DFT results

Crystal  Method  Remark  Allen-Feldman thermal conductivity at 300 K [W/(m K)]  Thermal diffusivity at 300 K [mm²/s]
amorphous Sb57Te28Se15  r2SCAN+rVV10  a learned potential made the glass; this method failed its lab check; its conductivities tend to be low  0.164  0.134
amorphous GeAsTe (atomic ratio Ge:As:Te = 35:17:48)  r2SCAN+rVV10  a learned potential made the glass; this method failed its lab check; its conductivities tend to be low  0.149  0.115
amorphous Bi20.7Hf8.6Ta6.4O64.3  r2SCAN+rVV10  a learned potential made the glass; this method failed its lab check; its conductivities tend to be low  0.597  0.276
amorphous Hf31.1Al2.7O66.2  r2SCAN+rVV10  a learned potential made the glass; this method failed its lab check; its conductivities tend to be low  0.835  0.327